Computed values

Calculations on an unsupported 6-cation-layer HfO$_{2}$ (001) slab cleaved from the antipolar Pbca phase (bare slab with 2 La replacing surface-layer Hf and 1 oxygen vacancy per 52 Å² in-plane cell, indices in the 10.0 × 5.2 × 5.0 Å basis) with PBEsol on r2SCAN+rVV10 geometries (remark: the same calculation in r2SCAN+rVV10 missed its lab check) yield a relative energy of La at this site vs. the film center (negative if more stable here) of -1.107 eV per La.

Calculations on a free-standing (010) film of 6 cation layers cut from polar orthorhombic (Pca21) ZrO2 (polar axis c, 2×1 cell, bare, doped with 1 La for Zr and 1 interstitial H per 54 Å² cell, dopants in the second cation layer) with r2SCAN+rVV10 (remark: this method missed its lab check; the doped film is only metastable with the dopants in the middle) yield a relative energy of La at this site vs. the film center (negative if more stable here) of -0.500 eV per La.

With LDA on r2SCAN+rVV10 geometries, we obtain for a freestanding (101)-oriented tetragonal Hf$_{0.5}$Zr$_{0.5}$O$_{2}$ (P42/nmc) thin film with a thickness of 6 cation layers (indexed on a 3.6 × 3.6 × 5.2 Å cell, Hf and Zr in alternate planes, with 2 H2O taken up on each face, doped with 1 La for Hf and 1 interstitial H per 45 Å² cell, dopants in the outermost cation layer at the face with the higher vacuum level before doping) (remark: the same calculation in r2SCAN+rVV10 missed its lab check) a relative energy of La at this site vs. the film center (negative if more stable here) of -2.045 eV per La.